DFT-r2SCAN run on CrB-type NbB finished: mean phonon frequency ⟨ω⟩ for Nb atoms = 236 cm^-1, mean phonon frequency ⟨ω⟩ for B atoms = 557 cm^-1
DFT-r2SCAN run on Au₄Cr [I4/m], Au(4f) photoemission peak, reference: gold, in space group 225 finished: core-electron binding energy (CEBE) measured from the Fermi level = 84.15 eV, core-level shift = 0.15 eV, initial-state contribution to the core-level shift = 0.11 eV, core-hole screening contribution to the binding energy shift = 0.04 eV